When the initial uptake of MoF6 with no inhibitor on W(110), with half a layer of O in threefold hollows (2×1) versus amorphous Si3N4 with 4.3 NH2 and 4.3 NH per nm² (precursor pressure of 10 Pa) is calculated with transition-state theory on rev-vdW-DF2//r2SCAN+rVV10 (no better than guessing on published processes) (remark: this method missed its lab check on sticking probabilities; first steps on ideal surfaces, not a film's selectivity; one patch of a glass that a learned potential made; the limits are for a further step that takes 1 s or no time; the slab has a lower form; this approach missed its lab check on selectivity), the lower limit of log10 of the uptake rate on O-covered W over that on Si3N4 (250 °C) is -3.6, the lower limit of log10 of the uptake rate on O-covered W over that on Si3N4 (400 °C) is -5.3, the lower limit of log10 of the uptake rate on O-covered W over that on Si3N4 (550 °C) is -6.4, the upper limit of log10 of the uptake rate on O-covered W over that on Si3N4 (250 °C) is 2.2, the upper limit of log10 of the uptake rate on O-covered W over that on Si3N4 (400 °C) is 2.9 and the upper limit of log10 of the uptake rate on O-covered W over that on Si3N4 (550 °C) is 3.3.